Calculations on the reaction [C4H9S]* + WF6 → F* + [C4H9S]WF5* at a full inhibitor layer of butanethiol (bound by BuSH → C4H9S* + ½ H2; 6.1 per nm²), less one molecule per cell, on clean W(110) (slab cell with a surface area of 1.48 nm²) with r2SCAN+rVV10 (remark: not checked against measurements; from a constrained structure, not a true saddle; the reference layer relaxed to a lower form) yield a transition-state energy (relative to the separated reactants) of -1.48 eV and an activation barrier (from the adsorbed state) of 0.49 eV.